Within r²SCAN+D3(BJ)-ATM, the ZnIn2GeN4 (1 0 0) surface [I-42m, no. 121] (9.5 Å film) (remark: doubtful: it includes the strain energy of another functional's geometry) is found to have a surface energy of 2.7 J/m2.
FeCo3 [R-3m, no. 166] was studied in r2SCAN, where its density of states within about 0.4 eV of the Fermi level equals 0.744 states/eV per atom, its spin polarisation near the Fermi level equals -63.95 % and its largest spin moment on one atom equals 2.830 μB.